First-principles data

crystal, symmetry, functional, result
Ta8In, I4/mmm, PET-OMat-S (machine-learned potential), shear modulus (Hill average) 56.33 GPa; Young's modulus (Hill average) 152.0 GPa; elastic constant C11 211.1 GPa; elastic constant C12 155.1 GPa; elastic constant C13 139.9 GPa; elastic constant C33 220.6 GPa
Ta3SnPb2Se6, P-62m, PET-MAD-S 1.6 (machine-learned potential), shear modulus (Hill average) 20.28 GPa; Young's modulus (Hill average) 54.33 GPa; highest zone-centre vibration of the computed cell 254.8 cm⁻¹; energy of mixing from TaSnSe2 and TaPbSe2 in the P-6m2 structure -1.736 meV/atom; Poisson's ratio (Hill average) 0.340
Sc2SnGeO7, Cm, PBEsol, shear modulus (Hill average) 45.22 GPa; Young's modulus (Hill average) 120.2 GPa; highest zone-centre vibration of the computed cell 932.5 cm⁻¹; Poisson's ratio (Hill average) 0.329; longitudinal speed of sound in a polycrystal 6.304 km/s; transverse speed of sound in a polycrystal 3.181 km/s
tetragonal CaMoSe4, I4_1/a, PET-OMAD-S (machine-learned potential), shear modulus (Hill average) 11.14 GPa; Young's modulus (Hill average) 30.42 GPa; elastic constant C11 58.94 GPa; elastic constant C12 30.73 GPa; elastic constant C13 29.36 GPa; elastic constant C33 44.85 GPa
cubic LiNbOsSi, F-43m, PBEsol, shear modulus (Hill average) 99.25 GPa; Young's modulus (Hill average) 256.7 GPa; elastic constant C11 288.3 GPa; elastic constant C12 166.5 GPa; elastic constant C44 137.7 GPa; Poisson's ratio (Hill average) 0.293
Sc2Al2GeO8, C2/m, MACE-MPA-0+D3(BJ) (machine-learned potential), shear modulus (Hill average) 70.78 GPa; Young's modulus (Hill average) 184.6 GPa; highest zone-centre vibration of the computed cell 772.4 cm⁻¹; Poisson's ratio (Hill average) 0.304; longitudinal speed of sound in a polycrystal 7.757 km/s; transverse speed of sound in a polycrystal 4.114 km/s
In3Al4Sb7, R3m, PET-OMat-S (machine-learned potential), shear modulus (Hill average) 22.21 GPa; Young's modulus (Hill average) 57.09 GPa; elastic constant C11 78.15 GPa; elastic constant C12 30.06 GPa; elastic constant C13 24.61 GPa; elastic constant C33 83.91 GPa
orthorhombic RuAl7, Fmmm, PET-OMat-S (machine-learned potential), shear modulus (Hill average) 54.44 GPa; Young's modulus (Hill average) 139.7 GPa; Poisson's ratio (Hill average) 0.283; longitudinal speed of sound in a polycrystal 6.784 km/s; transverse speed of sound in a polycrystal 3.730 km/s; elastic Debye temperature 497.7 K